DFT results

Within LAK on r²SCAN geometries, an O atom (bonded to 1 In, 1 Ga and 2 Zn; to 1 Ga and 2 Zn without the defect; 3.95 Å from the defect) at an O vacancy holding one H (charge -1; as H on metal; the missing O was bonded to 3 Ga; nearest metals Ga at 1.9 Å, Ga at 2.4 Å, Ga at 2.5 Å, Ga at 2.7 Å and Zn at 3.4 Å) in amorphous InGaZnO4 (cooled at 3 K/ps) (remark: such values missed their lab check; a learned potential made the glass; it may ionize in a larger cell; metals trap two of the electrons, and in HSE06 such forms are almost never as stable as charge +1; the sign means little, as η is near 1) is found to have a quadrupole coupling C_Q of ¹⁷O of -2.03 MHz.